SrZnSb$_2$ (space group I4/mmm, #139)
functional: r2SCAN+D3(BJ)+SOC
remark: doubtful: it includes the strain energy of another functional's geometry
energy of formation: -0.69 eV/atom

Fe$_{13}$Si$_2$ (space group C2/m, #12)
functional: SevenNet-l3i5 (machine-learned potential)
energy of formation: -0.21 eV/atom

SnHgS$_2$ (space group R$\bar{3}$m, #166)
functional: r²SCAN
energy of formation: -0.35 eV/atom

V2Sn2SSe7 (space group Cm)
functional: HSE06+D3(BJ)
remark: doubtful: the cell isn't fully relaxed
energy of formation: -0.61 eV/atom